Q: What does GGA-PBEsol give for VRh in P4/mmm, no. 123 (remark: without LO-TO splitting)?
A: The highest zone-center phonon is 256 cm⁻¹.

Task: estimate the MACE-MPA-0 (machine-learned potential) result for Cd3Zn5S6Se2 in P3m1 (remark: without LO-TO splitting).
Answer: highest zone-center phonon 308 cm⁻¹

Q: What does r2SCAN+rVV10 give for ZrHfGeS6 in P3m1 (remark: without LO-TO splitting)?
A: The highest zone-center phonon is 377 cm⁻¹.

Q: What does HSE06 hybrid DFT give for scandium monotelluride in P6_3/mmc, no. 194 (remark: without LO-TO splitting)?
A: The highest zone-center phonon is 225 cm⁻¹.

Q: What does r2SCAN meta-GGA give for ZrNiCuSi2 in I-4m2, no. 119 (remark: without LO-TO splitting)?
A: The highest zone-center phonon is 507 cm⁻¹.

Task: estimate the r2SCAN meta-GGA result for Hf2InN in R-3m, no. 166 (remark: doubtful: two programs disagree under PBEsol; without LO-TO splitting).
Answer: highest zone-center phonon 525 cm⁻¹

Task: estimate the PET-OMAD-S (machine-learned potential) result for In2AlBAs4 in Amm2 (at 4 GPa) (remark: without LO-TO splitting).
Answer: highest zone-center phonon 566 cm⁻¹

Q: What does GGA-PBEsol give for InY2Ag in P4/mmm (remark: without LO-TO splitting)?
A: The highest zone-center phonon is 150 cm⁻¹.